First-principles data

compound, symmetry, case, method, remark, result
Σ37 (610)[001] symmetric tilt grain boundary in diamond-cubic Ge, -, -, DFT-PBEsol, not checked against measurements; may depend on the cell's size, separation work 1.61 J m-2
Co(CH2CHCH2)(CO) adsorbed on Co/Si-terminated CoSi(100), -, -, optB88-vdW//rev-vdW-DF2, the same calculation in rev-vdW-DF2 missed its lab check, "reaction energy to form it from solid cobalt and gaseous CH4, H2O and H2 3.12 eV"
gaseous CHF2CN, -, name: difluoroacetonitrile, ωB97M-V//ωB97X-D3(BJ), -, N 2p component of the MO emptied upon vertical ionization 45 %; C 2p component of the MO emptied upon vertical ionization 38 %; H 1s component of the MO emptied upon vertical ionization 7 %; F 2p component of the MO emptied upon vertical ionization 6 %; vacated-MO fraction outside the free atoms' occupied AO shells (vertical ionization) 4 %; hole-orbital RMS radius (vertical ionisation) 1.4 angstrom
P in place of Ti at the (113) twin boundary in C54-phase TiSi2, -, "1.4 solute atoms per square nanometre, a-axis shortest, c-axis longest", DFT-r2SCAN, -, shortest P-Si contact 2.44 angstrom; shortest P-Ti contact 2.56 angstrom; P solute Bader net charge -1.04 e; change in grain boundary normal expansion with respect to the clean boundary 0.00 angstrom
amorphous InGaZnO4 of low density (4.75 g/cm³), -, "O atom (bonded to 2 Ga and 1 Zn; 3.23 Å from the defect) at interstitial H (charge +1; as a hydroxyl; nearest metals Zn at 2.6 Å, In at 2.6 Å, In at 2.7 Å, Ga at 3.3 Å and Ga at 3.6 Å)", HSE06 on r2SCAN geometries, such values missed their lab check; a learned potential made the glass; includes a lasting rearrangement of the glass, ¹⁷O quadrupolar coupling constant C_Q 4.18 MHz
clean TiN(100), -, "reaction BuCCH → C6H9* + H* (by C-H scission, with the H going to the surface's N; BuCCH = 1-hexyne), supercell area of 1.16 nm²", RPBE//r2SCAN+rVV10, r2SCAN+rVV10 missed its lab check on barriers, ΔE‡ (from the adsorbed state) 0.92 eV; apparent barrier (transition state vs. separated reactants) 1.20 eV
one additional H atom incorporated in an amorphous Ti37Al27C36 matrix, -, "in one cell, at the highest saddle of the easiest endless path, with nearby atoms Al 1.69, Ti 1.86, Al 2.01 Å away, without zero-point energy", PBEsol on rescaled r2SCAN geometries, not checked against measurements; for H in metallic glasses such barriers are mostly above the measured ones; a learned potential made the glass, permeation activation energy EP per atom with respect to H2 gas 0.24 eV; activation barrier for diffusion 0.95 eV
the aqueous cleavage of the Si-N bond of Si(OH)F2-NHSiH3 (a cluster model of silicon nitride) by HF, -, "3 further explicit waters, etchant at 1 mol/L, associative path", r2SCAN-D4/SMD//B3LYP-D4, this method missed its lab check; ωB97M-V's Si-N barriers are far below those from measured etch rates, Gibbs free energy of activation ΔG‡ at 25 °C for the greatest climb from the reactants or any previously reached minimum 27.8 kJ/mol; common logarithm of the transition-state theory (TST) rate per bond per second in 1 molar etchant at 25 °C 7.9
gaseous IrFCl2⁻, -, "doublet, anion of: dichlorofluoroiridium", ωB97X-D3(BJ), -, zero-point vibrational energy (ZPVE) 0.104 eV
monoclinic HfO2, P21/c, "interstitial Ta, charge 0, spin 1/2, about C1 symmetry, nucleus: O with 4 Hf at 2.11 to 2.26 Å, 3.29 Å from the atom with the most spin", r2SCAN on HSE06 geometries, -, ¹⁷O quadrupole coupling constant -1.00 MHz; atomic spin population (Voronoi partitioning) 0.050 electrons
Nb in place of one Ni atom 0.7 Å below the Si-terminated NiSi2(111) surface, -, -, rev-vdW-DF2, "this method missed its lab check on pure metals; reference state: a whole plane shifted sideways, so it may depend on the slab's size", "impurity segregation energy, E(this site) − E(same site type 3.8 Å deep) -0.95 eV"
"loss of one H atom from adsorbed CH3CH2CH3 to the surface, forming CH3CH2CH2* and H*, on Si-terminated Mo3Si(110)", -, -, harmonic transition-state theory on RPBE//rev-vdW-DF2, "the barrier may be too low, as DFT didn't follow the whole path; the reactant is unbound in this method, so this means little", log10 of the rate constant of the forward reaction in s⁻¹ at 200 °C -1.8; log10 of the rate constant of the forward reaction in s⁻¹ at 300 °C 0.5; log10 of the rate constant of the forward reaction in s⁻¹ at 400 °C 2.1
free-electron attachment to vapor-phase GaBr3(C2H4) releasing one bromine atom and leaving GaBr2(C2H4)⁻ as a loosely bound adduct of its fragments, -, -, ωB97M-V//ωB97X-D3(BJ), not checked against measurements, 0 K thermochemical threshold energy 0.50 eV
layered hexagonal Al0.67Sc0.33N (held flat) where O fills 12.5% of the anion sites and compensating vacancies fill 4.17% of the cation sites, -, "0 GPa, Al30Sc16N42O6 quasirandom supercell, single configuration", r2SCAN+rVV10, not checked against measurements, a-axis lattice constant 3.429 angstrom; unit-cell parameter c 4.272 angstrom
the aqueous half-reaction [Mn(OH)2(H2O)4]⁺ + H⁺ + e⁻ ⇌ [Mn(OH)(H2O)5]⁺, -, -, r2SCAN-D4/SMD//B3LYP-D4 with 12 explicit outer waters, the method's mean absolute error on like measurements is 0.30 V, standard reduction potential vs. SHE 0.54 V
the aqueous cleavage of the Si-N bond of Si(NHSiH3)(OSiH3)(OH)-NHSiH3 (a cluster model of silicon oxynitride) by F⁻, -, "3 further explicit waters, etchant at 1 mol/L, associative path", ωB97M-V/SMD//B3LYP-D4, this method missed its lab check; the change with temperature is unreliable; ωB97M-V's Si-N barriers are far below those from measured etch rates, Gibbs free energy of activation ΔG‡ at 80 °C for the greatest climb from the reactants or any previously reached minimum 80.5 kJ/mol; common logarithm of the transition-state theory (TST) rate per bond per second in 1 molar etchant at 80 °C 1.0
gas-phase ion-pair formation e⁻ + Mo(allyl)(CO) → Mo(allyl)⁻ + CO⁺ + e⁻, -, -, r2SCAN-D4//ωB97X-D3(BJ), not checked against measurements; a ground state's spin is unsure, 0 K thermochemical threshold energy 15.02 eV
wurtzite-type GaN with zinc substituted on 16.7% and hafnium on 16.7% of the cation sites, -, "(0001) film, εxx = εyy = -2%, single SQS cell (Ga32Zn8Hf8N48)", r2SCAN+rVV10, the same calculation in HSE06 missed its lab check, calculated band gap (counting any defect levels) 1.69 eV
alpha-Al2O3, R-3c, "interstitial N, charge +3, atom: N with 3 O at 1.42 to 1.46 Å and 2 Al at 2.19 to 2.29 Å, part of the defect", r2SCAN ΔSCF, "such values missed their lab check; metastable, as the same atoms form a lower defect", N 1s core-level binding energy shift relative to substitutional N on the O site in charge state -1 11.71 eV; initial-state N 1s binding-energy shift with respect to the N_O defect with charge -1 11.79 eV; final-state component of the N 1s CLS (vs. N_O with q = -1) -0.08 eV
H-terminated Si(110) except at the reaction site, -, "reaction SiH2Cl2(g) → SiHCl2* + H* (dissociative adsorption; SiHCl2 goes to the Ge atom and H to the Si atom) at two bonded surface atoms (bare Si and bare Ge), surface supercell of 1.25 nm²", r2SCAN+rVV10, this method missed its lab check on barriers, "transition-state energy relative to the adsorbed state 0.34 eV; apparent activation energy (TS relative to the separated reactants) -0.06 eV; reverse barrier height Eb,rev 2.11 eV; overall reaction barrier, maximum energy rise from any state to a subsequent state 0.34 eV"
the aqueous cleavage of the Si-N bond of Si(NH2)3-N(CH3)SiH3 (a cluster model of SiCN) by HF with H3O⁺, -, "3 further explicit waters, etchant at 1 mol/L, its parts already together, associative path", LC-ωPBE-D3(BJ)/SMD//B3LYP-D4, this method missed its lab check, "Gibbs energy of the third reaction intermediate (adduct) minus the summed Gibbs energies of the individual reactants at 25 °C -156.2 kJ/mol; free energy ΔG of the fourth reaction intermediate referenced to infinitely separated reactants (adduct, 25 °C) -127.5 kJ/mol; ΔG (separated reactants → TS5, H transfer, T = 25 °C) -124.5 kJ/mol; free-energy difference at 25 °C (fifth intermediate, an adduct, minus separated reactants) -132.6 kJ/mol; Gibbs energy ΔG of transition state 6 (silicon–nitrogen bond cleavage) at 25 °C referenced to the reactants at infinite separation -110.7 kJ/mol; Gibbs free energy of the product complex relative to the separated reactants at 25 °C -207.4 kJ/mol"
interstitial N at the coincidence interface of tetragonal MoSi2(110) with N-terminated wurtzite AlN(000-1), -, "most stable site, one solute atom per 0.71 nm², matched at 4:9 surface cells, rotated by 0.1°, AlN strained by -2.8% and -3.1%", DFT-r2SCAN, "an idealized interface, with no sites tried inside the AlN", nearest Si neighbor distance of the N solute 1.75 angstrom; nearest Mo neighbor distance of the N solute 2.24 angstrom; Bader partial charge of the N impurity atom -2.30 e; nitrogen solute atomic volume from Voronoi analysis 11.8 Å³
gas-phase reaction ZrI(OMe)3 → Zr(OMe)3 + I, -, -, CCSD(T)//PBE0-D3(BJ), not checked against measurements, bond dissociation enthalpy (BDE) at 298 K 359.6 kJ/mol
gaseous Se(NHMe)2, -, name: bis(methylamido)selenium, B2GP-PLYP-D3(BJ)//ωB97X-D3(BJ), not checked against measurements; the ion is at best metastable, adiabatic EA (anion relaxes to weakly associated fragments) -0.26 eV; vertical photodetachment energy of the anion (loosely associated fragments) 2.04 eV
the gas-phase reaction GaEt3 + HF → GaEt2F + C2H6, -, -, transition-state theory on ωB97M(2)//PBE0-D3(BJ), not checked against measurements; the barrier from the reactants' complex may be much higher, log10 of the pseudo-first-order rate coefficient (s⁻¹) at 200 °C under 100 Pa of the co-reactant 1.1; log10 of the pseudo-first-order rate coefficient (s⁻¹) at 300 °C under 100 Pa of the co-reactant 1.4; log10 of the pseudo-first-order rate coefficient (s⁻¹) at 400 °C under 100 Pa of the co-reactant 1.7
indium(III) phosphide, -, "B interstitial, in the lowest-lying minimum on its diffusion path", DFT-PBEsol, a rival form or path lies close; the same calculation in r2SCAN missed its lab check, "lowest principal value of the elastic dipole tensor for q = +1, EF = E_VBM (positive = expansive) 5.7 eV; middle eigenvalue of the elastic dipole tensor, charge state +1, EF at the valence band maximum (positive for lattice expansion) 5.7 eV; P_max(q = +1, EF = E_VBM), largest eigenvalue of the elastic dipole tensor (positive = expansion) 9.0 eV"
gas-phase reaction Al(N(CH3)2)2(MeCp) → Al(N(CH3)2)(MeCp) + N(CH3)2, -, -, a collision-limit estimate on PBE0-D3(BJ) with Lindemann falloff, not checked against measurements, "log₁₀ kub (s⁻¹), upper bound at T = 300 °C and p(N2) = 100 Pa -10.0"
"initially bare CoSi2(111), ending in a Si-Co-Si trilayer, after adsorbing 3.6 H per nm²", -, 1.10 nm² cell, r2SCAN+rVV10, -, mean Bader charge (added H bonded to 1 Co and 1 Si) -0.46 e; mean H-Co bond length (added H bonded to 1 Co and 1 Si) 1.591 Å; mean H-Si bond length (added H bonded to 1 Co and 1 Si) 1.707 Å
5-layer stack of MoS2 in AbA BcB AbA BcB CaC stacking, -, "stacking written from the bottom layer up, anion sites capitalized", r2SCAN+rVV10, not checked against measurements, atom-averaged electrostatic potential of layer 2 minus that of layer 1 (counting from the bottom) -45.8 mV; number of electrons transferred per unit area from layer 1 to layer 2 above it 1.69 ×10¹² cm⁻²; atom-averaged electrostatic potential of layer 3 minus that of layer 2 (counting from the bottom) 54.6 mV; number of electrons transferred per unit area from layer 2 to layer 3 above it -1.81 ×10¹² cm⁻²; atom-averaged electrostatic potential of layer 4 minus that of layer 3 (counting from the bottom) -55.8 mV; number of electrons transferred per unit area from layer 3 to layer 4 above it 1.79 ×10¹² cm⁻²
Ru(dmbd)(CO) adsorbed on Ru/Si-terminated CsCl-type RuSi(110), -, "dmbd: 2,3-dimethylbutadiene", rev-vdW-DF2, -, minimum adsorbate–surface Ru–Si distance 2.44 angstrom; d_min(Ru_ads-Ru_surf) 2.67 angstrom; minimum adsorbate–surface C–Ru distance 2.06 angstrom; longest Ru-C bond length in the adsorbate 2.21 angstrom; longest C-C bond length in the adsorbate 1.50 angstrom; carbon–oxygen bond length in the adsorbate 1.19 angstrom
bare (110) face of tungsten, -, "reaction [C2H5O]* + HfCl4 → Cl* + [C2H5O]HfCl3 at a full inhibitor layer of ethanol (bound by EtOH → C2H5O* + ½ H2; 6.7 per nm²), supercell area of 1.48 nm²", r2SCAN+rVV10, not checked against measurements, reaction energy from the separated reactants to the adsorbed products -1.06 eV
Y2Rh3Ge, R-3m, -, RPBE, not checked against measurements, "ρ₀λ product along a (constant mean free path approximation) 20.9 ×10⁻¹⁶ Ω m²; ρ₀λ product along c (constant mean free path approximation) 8.22 ×10⁻¹⁶ Ω m²; directionally averaged resistivity–mean free path product, constant-λ approximation 13.8 ×10⁻¹⁶ Ω m²"